## AgAuNi4Sn4 in Pm, no. 6
LDA results
a: 5.240 Å
length of lattice vector b: 4.213 Å
unit-cell edge length c: 7.311 Å
ρ_calc: 10.44 g/cm3
avg. NN distance r_NN: 2.545 Å
interaxial angle β in the conventional cell: 90.04 degrees

## NaLaZr2O6 in Amm2, no. 38
PBE results
remark: doubtful: the cell isn't fully relaxed
electron effective mass m*: 0.71 m₀

## smithsonite (ZnCO3) in R-3c, -0.8% biaxial strain in the (0001) plane
MACE-MPA-0 (machine-learned potential) results
E_strain: 1.021 meV per atom
average in-plane stress (tensile positive): -2.089 GPa

## CdHgSeTe in Pmm2, no. 25, +1.8% shear, axes [001] and [010]
PBEsol results
calculated electronic band gap: 0.0 eV

## LaNaOS in P4/nmm, no. 129
LDA+U results
electron effective mass m*: 0.36 m₀

## CaAl2HfO6 in R32, no. 155
LDA results
directionally averaged hole effective mass (harmonic mean): 0.913 m₀

## hexagonal CdTe in P6_3mc, no. 186, +1.5% uniaxial deformation along [1-100], cell otherwise fixed
PET-OMat-S+D3(BJ) (machine-learned potential) results
E_strain: 1.394 meV per atom
uniaxial stress (+ tensile, − compressive): 0.850 GPa

## Sn2GeSiO8 in C2
PBE+D3 results
remark: doubtful: it includes the strain energy of another functional's geometry
formation energy per atom: -1.8 eV atom⁻¹